S diffusion along the coincidence interface of Rh(111) with N-terminated wurtzite AlN(000-1), 4:3 supercell match, relative rotation 30°, with the strain (-0.1% and -0.1%) applied to AlN
functional: RPBE
remark: the same calculation in r2SCAN missed its lab check; an idealized interface
energy of the substitutional S above the most stable state of S there: 0.00 eV

substitutional Mg at a lattice site 1.7 Å below the ferromagnetic Ni(100) surface
functional: rev-vdW-DF2
height of Mg above the clean surface's top atoms: -1.67 Å
displacement of Mg from the lattice site: 0.02 Å
distance from Mg to the nearest Ni: 2.49 Å
Bader charge of Mg: 1.50 e
change in the slab's magnetic moment: -1.8 μB
largest displacement of a host atom: 0.11 Å

gaseous AsMe2(OSiMe3), name: dimethyl(trimethylsiloxy)arsine
functional: r2SCAN-D4//ωB97X-D3(BJ)
remark: not checked against measurements; the ion is at best metastable
adiabatic electron affinity (the anion is in loosely held pieces): -0.16 eV
anion vertical detachment energy (the anion is in loosely held pieces): 1.89 eV

Al3Sc (scandium trialuminide) [Pm-3m], L1_2 structure, uniaxial strain normal to (110), lateral lattice fixed
functional: PBEsol
remark: past the first instability in r2SCAN
true tensile stress (at 42% tensile strain): 15.2 GPa